Computed values

W3Cr [Fm-3m]
functional: revTPSS
remark: doubtful
mean Fermi speed: 4.040 10⁵ m/s

V2MoRu [Fm-3m]
functional: vdW-DF2
remark: doubtful
mean Fermi speed: 2.590 10⁵ m/s

V2MoCu [Fm-3m]
functional: r2SCAN+SOC
remark: doubtful
mean Fermi speed: 2.351 10⁵ m/s

CaLuGaSi [Amm2]
functional: vdW-DF
remark: doubtful
mean Fermi speed: 3.093 10⁵ m/s

Al2ScZn [F-43m]
functional: DFT (LDA)
remark: doubtful
mean Fermi speed: 6.081 10⁵ m/s

MnIr2Ga [P4/mmm]
functional: DFT (r2SCAN)
remark: doubtful
mean Fermi speed: 2.950 10⁵ m/s

hcp platinum [P6_3/mmc]
functional: DFT (r2SCAN)
mean Fermi speed: 3.958 10⁵ m/s

Ti3Sn [Pm-3m], uniaxial strain ε = +0.5% along [111]
functional: HSEsol
remark: doubtful
mean Fermi speed: 2.204 10⁵ m/s

CaZnGe2 [R-3m]
functional: AM05
remark: doubtful
mean Fermi speed: 5.919 10⁵ m/s

tantalum diantimonide (TaSb2) [I4/mmm], fixed HfSb2 cell
functional: optB88-vdW
remark: doubtful
mean Fermi speed: 6.914 10⁵ m/s

Hf2ZrRh [P4/mmm]
functional: DFT (LDA)
remark: doubtful
mean Fermi speed: 3.226 10⁵ m/s

AgCu [Pm-3m], fixed PdCu cell
functional: hybrid DFT (HSE06)
remark: doubtful
mean Fermi speed: 15.76 10⁵ m/s